tetragonal Sc2Ni6C in P4/mmm / r2SCAN / redness a* less yellowness b* -6.9
Y3MgIn2 in P-3m1 / r2SCAN / redness a* less yellowness b* -1.7
tetragonal Mg4Pt2GaGe in P4/mmm / r2SCAN / redness a* less yellowness b* -4.6
Mg2ZrIn4 in I4/mmm / r2SCAN / redness a* less yellowness b* 1.4
orthorhombic YNiGeSi in Cmcm / r2SCAN / redness a* less yellowness b* -2.0
hexagonal LuCo3Be2 in P6/mmm / r2SCAN / redness a* less yellowness b* -5.4
hexagonal Sc2ZnN in P6_3/mmc / r2SCAN / redness a* less yellowness b* 10.2
rhombohedral Fe5Co2 in R-3m / r2SCAN / redness a* less yellowness b* 0.6
tetragonal Y2Zr3Si4 in P4_12_12 / r2SCAN / redness a* less yellowness b* -1.3
cubic Mg2ZrSn in Fm-3m / r2SCAN / redness a* less yellowness b* -6.4
tetragonal Sc4Co3Ru in P4/mmm / r2SCAN / redness a* less yellowness b* -3.0
La3Mg4Si4 in Immm / r2SCAN / redness a* less yellowness b* 6.1